B2 HfRu [Pm-3m], (110) surface, 13.6 Å film | PBEsol | workfunction 4.36 eV
CoCuSi2 [Pmc21], (010) surface, 17.3 Å film | PBE | workfunction 3.98 eV
IrCoSi₄(11-20) surface [R-3m], 5.8 Å film | PBE | workfunction 4.82 eV
MgCuAl₂, (001)-oriented film, about 14 Å thick, with Ge for the outermost Al | PBEsol | workfunction 4.59 eV
CsCl-type ZrRu(110) surface, 13.7 Å film | PBE | workfunction 4.25 eV
Cu₃Al₂, (001)-oriented film, about 8 Å thick ({210} on the underlying cubic axes) | PBEsol | workfunction 4.41 eV
ordered Zr₀.₅Ti₀.₅Si(010) surface [Pmc2₁], 15.5 Å film | PBEsol | workfunction 3.81 eV
YNi2B2C [I4/mmm], (100) surface, 7.1 Å film | LDA | workfunction 4.35 eV
TaRuO4 [Cmmm], (100) surface, 9.6 Å film | LDA | workfunction 4.84 eV
ordered PdGe₀.₅Si₀.₅(001) surface [P2₁/m], 6.3 Å film | PBE | workfunction 4.33 eV
rock-salt SiC [Fm-3m], (001) surface, 12.2 Å film | r2SCAN | workfunction 4.63 eV; vs experiment: SiC (hexagonal, P63mc): work function = 4.4 eV (300 K)
dhcp copper(0001) surface, 14.5 Å film | MS2 (remark: doubtful: the k-mesh, or the interpolation on it, may be too coarse) | workfunction 4.93 eV; vs experiment: Cu (Fm-3m): work function = 4.7 eV (photoelectric)
TiSnS2Se2 [P2/m], sheet, 1 layer | PBE+D3(BJ) | workfunction 5.84 eV
orthorhombic iron ditelluride(010) surface, 12.5 Å film | PBE (remark: doubtful) | workfunction 4.73 eV
CoAuC₂Se₂(010) surface [Pc], 16.9 Å film | PBE (remark: doubtful) | workfunction 4.86 eV
Ti₃Ag(111) surface [Pm-3m], 7.0 Å film | PBEsol | workfunction 4.29 eV